Calculated properties

VWSSe3 (P3m1, no. 156) by PBE+D3(BJ) => formation energy -0.72 eV atom⁻¹
Ba3GeS4 (Pm-3m, no. 221) by MACE-MPA-0 (machine-learned potential) => formation energy -1.49 eV atom⁻¹
V2O2Te (I4_1md, no. 109) by DFT (r2SCAN) (remark: doubtful: it includes the strain energy of another functional's geometry) => formation energy -1.60 eV atom⁻¹
GeTiO4 (P321, no. 150) by DFT (r2SCAN) => formation energy -2.47 eV atom⁻¹
ordered Mg0.2Zn0.8O (I-4m2, no. 119) by DFT (PBEsol) => formation energy -1.70 eV atom⁻¹
Al3PAs2 (Imm2, no. 44) by DFT (r2SCAN) => formation energy -0.67 eV atom⁻¹
AlB3N2P2 (Pmm2, no. 25) by PBE+D3(BJ) => formation energy -0.19 eV atom⁻¹
ordered In0.4Ga0.2Al0.4N (Cm, no. 8) by PET-MAD-S 1.6 (machine-learned potential) => formation energy -0.79 eV atom⁻¹
ordered W0.5Mo0.5S2 (P-6m2, no. 187) by DFT (PBEsol) (remark: doubtful: it includes the strain energy of another functional's geometry) => formation energy -0.96 eV atom⁻¹
BiLiRb2Cl6 (P4/mmm, no. 123) by PBEsol+D3(BJ) => formation energy -1.77 eV atom⁻¹
BiTl2SbS4 (C2/m, no. 12) by PET-OMAD-S (machine-learned potential) => formation energy -0.39 eV atom⁻¹
NbBiO4 (P-4m2, no. 115) by DFT (PBE) => formation energy -1.74 eV atom⁻¹